Calculated properties

GGA-PBEsol run on rhombohedral MnZnTi₂O₆ [R3], Zn_{Ti}⁰ center (site 2 of 2), 40-atom cell, from the pure elements finished: formation energy E_f = 4.6 eV
LDA run on Sc6CN2 [C2/m] (remark: doubtful: it includes the strain energy of another functional's geometry) finished: heat of formation = -1.2 eV/atom
rVV10 run on monoclinic HfSn₄SSe₉ [Cm], 2D slab, 2 layers (remark: doubtful) finished: electron affinity χ = 5.8 eV
r²SCAN+SOC run on (101̄1)-oriented rhombohedral Sn₄SbP₂ surface [R3̄m], 10.5 Å film (remark: doubtful: it includes the strain energy of another functional's geometry) finished: specific surface energy = 0.4 J/m^2
r²SCAN+SOC run on (010)-oriented orthorhombic Zr₃Pt₃ZnAl₂ surface [Amm2], 18.3 Å film finished: DOS within ~0.2 eV of EF = 0.556 states/eV per atom
r²SCAN run on orthorhombic Ba₂SrGe₆ [Immm], K_{Sr} center, 1 in 4 finished: DOS within ~0.4 eV of EF = 0.273 states/eV per atom
GGA-PBEsol run on rock-salt SnTe [Fm-3m], As substituting for Sn, 1 in 16 finished: cell parameter a = 6.262 Å, mean distance between the dopant and its 6 nearest neighbours = 3.023 Å, change in average atomic volume = -1.325 %
AM05 run on tetragonal MgLa₂CBi [P4/mmm], C_{Bi}⁰ center, 40-atom cell, from the pure elements (remark: doubtful: it includes the strain energy of another functional's geometry) finished: formation energy E_f = 5.2 eV
HSE06+D3 run on Bi2Sb4SeTe8 [Cm], sheet, 2 layers finished: energy of cleavage = 0.3 J/m^2
GGA-PBEsol run on monoclinic Mn₂Sn₃O₈ [C2/m] finished: lowest Γ-point phonon frequency excluding acoustic modes (imaginary reported as negative) = 109.0 cm^-1
evGW0@r²SCAN run on monoclinic In₃GaAl₂AsP₅ [Cm] finished: calculated electronic band gap = 2.2 eV
SevenNet-l3i5+D3(BJ) (machine-learned potential) run on MgZrTiO5 [Cm], neutral O vacancy (site 5 of 10), 48-atom cell, from the pure elements finished: formation energy E_f = 5.4 eV
r²SCAN run on YPt3As [I4mm], Ag substituting for Pt (8-fold site), 1 in 15 finished: DOS within ~0.4 eV of EF = 0.439 states/eV per atom
HSE run on (100)-oriented tetragonal BeZn₄S₅ surface [I4̄m2], 7.4 Å film finished: calculated electronic band gap = 3.9 eV
vdW-DF3-opt2 run on (110)-oriented orthorhombic Zr₃AuC surface [Cmcm], 12.9 Å film finished: DOS within ~0.2 eV of EF = 0.733 states/eV per atom
r²SCAN+rVV10 run on wolframite-type NiMoO₄, C_{O} center (next to 2 Mo and 1 Ni), 1 in 32 (remark: not the ground state) finished: net spin magnetisation per cell = 16 Bohr magnetons, largest local spin magnetic moment μ_spin = 1.641 Bohr magnetons